LDA predicts that HfSnO4 in Cmmm (remark: doubtful: it includes the strain energy of another functional's geometry) has an E_form of -2.96 eV/atom.

PBE predicts that Cd3Zn3S4Se2 in P3m1 has an E_form of -0.66 eV/atom.

r2SCAN gives Ru4PdNi3Si4 in Pm an E_form of -0.45 eV/atom.

PBEsol predicts that NiSbTe4 in P2/m has an E_form of -0.11 eV/atom.

PBEsol predicts that ScRuB in P-62m has an E_form of -0.54 eV/atom.

MACE-MPA-0 (machine-learned potential) gives Nb3AlC2 in P63/mmc an E_form of -0.58 eV/atom.

PET-MAD-S 1.6 (machine-learned potential) predicts that Ge3SnSe2Te2 in Pmmm has an E_form of -0.11 eV/atom.

PBEsol predicts that ZrTiCu2 in P4mm has an E_form of -0.08 eV/atom.

r2SCAN predicts that Hf3TiO8 in P-4m2 (remark: doubtful: it includes the strain energy of another functional's geometry) has an E_form of -3.68 eV/atom.

PBEsol predicts that In2NP in P-4m2 has an E_form of 0.03 eV/atom.

PBE gives NbZr2O6 in P-3m1 an E_form of -2.98 eV/atom.

MACE-MPA-0 (machine-learned potential) gives Li2RhScO4 in P-3m1 an E_form of -2.09 eV/atom.

LDA gives ScCu2AlO4 in C2/m (remark: doubtful: it includes the strain energy of another functional's geometry) an E_form of -2.44 eV/atom.

PET-OMat-S (machine-learned potential) predicts that CoPdGeSi in P21 has an E_form of -0.30 eV/atom.

vdW-DF2 predicts that BaAlPb in P-6m2 has an E_form of -0.44 eV/atom.

PBEsol predicts that Li2TaNbO6 in R3 (remark: doubtful: it includes the strain energy of another functional's geometry) has an E_form of -2.68 eV/atom.

PBE predicts that Mo7Ag in C2/m (remark: doubtful: it includes the strain energy of another functional's geometry) has an E_form of 0.26 eV/atom.

PET-OMat-S (machine-learned potential) predicts that Pt4GeSi3 in Pm has an E_form of -0.61 eV/atom.

MS2 gives In7AlAs8 in Pmm2 (remark: doubtful: it includes the strain energy of another functional's geometry) an E_form of -0.26 eV/atom.

PBEsol predicts that Pd6AlBBi in P-6 has an E_form of -0.41 eV/atom.

MS2 predicts that AgCuSn in I4mm (remark: doubtful: it includes the strain energy of another functional's geometry) has an E_form of 0.05 eV/atom.

LDA predicts that orthorhombic LiTiPO5 has an E_form of -2.95 eV/atom.

PBE predicts that Li4YNbO6 in C2 has an E_form of -2.58 eV/atom.

LDA predicts that ScZnInO4 in R3m (remark: doubtful: it includes the strain energy of another functional's geometry) has an E_form of -2.43 eV/atom.